Calculated properties

Q: What does PET-MAD-S 1.6 (machine-learned potential) give for tungsten hafnium carbide (W$_2$Hf$_3$C$_5$) in I$\bar{4}$m2?
A: The ΔH$_f$ is -0.16 eV atom⁻¹.

Task: estimate the MACE-MPA-0 (machine-learned potential) result for Zn4ZrSb2As2 in P4/mmm.
Answer: bulk modulus 60 GPa